Computed values

Q: What does r2SCAN meta-GGA give for Sc3In2N2 (P-3m1)?
A: The elastic shear modulus is 71.4 GPa and the tensile modulus is 176 GPa.